First-principles data

Q: What does r2SCAN+rVV10 give for Li3Cu3PAs (space group P3m1) (remark: doubtful: it includes the strain energy of another functional's geometry)?
A: The heat of formation is -0.40 eV atom⁻¹.

Q: What does r2SCAN give for Ta5B6 (space group Cmmm, No. 65)?
A: The heat of formation is -0.85 eV atom⁻¹.

Q: What does SevenNet-0 (machine-learned potential) give for Zr3LaSrLiO9 (space group P3m1, No. 156)?
A: The heat of formation is -3.13 eV atom⁻¹.

Q: What does PBE give for Al3PAs2 (space group Imm2, No. 44)?
A: The heat of formation is -0.53 eV atom⁻¹.

Q: What does PBE give for Ga3AsSb2 (space group P3m1, No. 156)?
A: The heat of formation is -0.20 eV atom⁻¹.

Task: estimate the SevenNet-0 (machine-learned potential) result for HfZr2Se6 (space group P-3m1, No. 164).
Answer: heat of formation -1.17 eV atom⁻¹

Q: What does PET-MAD-S 1.6 (machine-learned potential) give for InCsSeTe (space group Pmm2, No. 25)?
A: The heat of formation is -0.86 eV atom⁻¹.

Q: What does PBE give for Sr3P4 (space group Fdd2, No. 43)?
A: The heat of formation is -1.07 eV atom⁻¹.

Task: estimate the LDA result for ZrTaSi2 (space group Pmm2) (remark: doubtful: it includes the strain energy of another functional's geometry).
Answer: heat of formation -0.41 eV atom⁻¹

Q: What does PET-MAD-S 1.6 (machine-learned potential) give for Suzuki-type MgLi6Br8 (space group Fm-3m, No. 225)?
A: The heat of formation is -1.84 eV atom⁻¹.

Q: What does WC give for LaBa2SbO6 (space group R-3, No. 148) (remark: doubtful: it includes the strain energy of another functional's geometry)?
A: The heat of formation is -2.68 eV atom⁻¹.

Task: estimate the LDA result for ZnMg3S4 (space group Cm, No. 8).
Answer: heat of formation -1.30 eV atom⁻¹